Simulation summary

compound; space group; case; method; remark; result; measured
Ti5Mg(11-20); No. 187; d_slab = 5.8 Å; DFT (PBEsol); -; E_vac − E_F 3.38 eV; -
GaZnNi4Hf2(11-20); No. 164; d_slab = 10.1 Å; DFT (PBEsol); -; E_vac − E_F 4.50 eV; -
MnMgSi; No. 129; neutral V_Mg center, 24-atom simulation cell, with respect to the elemental phases; HSE06 hybrid DFT; doubtful: it includes the strain energy of another functional's geometry; formation enthalpy 1.87 eV; -
ordered Mg0.2Zn0.8Se(100); No. 82; d_slab = 9.0 Å; r2SCAN meta-GGA; -; CBM depth below vacuum 4.19 eV; -
Ga8TeSe3S4; No. 1; Br_Se center (site 2 of 3), 1 out of 6; HSE06+D3(BJ); doubtful: it includes the strain energy of another functional's geometry; ΔE_sub 1.16 eV; -
Mg3N2(11-20); No. 167; d_slab = 10.8 Å; HSE06 hybrid DFT; -; "mean NN distance 2.046 Å; separation of the film's two opposite outermost atomic planes 9.782 Å; minimum nearest-neighbour distance 1.937 Å"; -
CuScBaTe3(110); No. 11; d_slab = 7.6 Å; mBEEF; -; computed smallest valence-to-conduction band gap at the same k-point 1.285 eV; -
Sn3Au2(10-11); No. 167; d_slab = 11.7 Å; HISS; -; computed band gap 0.00 eV; -
WYN2; No. 62; P_N center (next to 3 W and 3 Y), 1 out of 16; BEEF-vdW; -; ΔE_sub 2.32 eV; -
4H-Ag; P63/mmc; (11-20) surface, 5.7 Å film; r2SCAN+D3(BJ); -; surface energy γ 1.46 J/m²; Ag (Fm-3m): mean surface energy = 1.14 J/m² (crystal-vapour)
NiKCs2F6(110); No. 225; d_slab = 6.3 Å; DFT (PBEsol); -; CBM depth below vacuum 4.31 eV; -
BaW4O12; Im-3m; P substituting for O, 1 in 24; r2SCAN+D3(BJ); -; ΔE_sub 6.63 eV; -
Ta7YSe4; No. 12; dopants close together; vdW-DF2; doubtful: it includes the strain energy of another functional's geometry; defect–defect interaction energy (negative if attractive) -0.189 eV; -
D022 Pd3Ta; No. 139; Mg_Pd center (site 1 of 2), 1 out of 27; HSE06 hybrid DFT; -; ΔE_sub 0.76 eV; -
InZr3C(100); No. 12; d_slab = 9.7 Å; DFT (PBEsol); -; E_vac − E_F 3.76 eV; -
Gd2CCl(11-20); No. 166; d_slab = 3.6 Å; DFT (PBEsol); -; computed band gap 0.00 eV; -